Calculated properties

r2SCAN0 predicts that I2O6Pd (Pbca, orthorhombic) has a ΔHf of -0.25 eV per atom.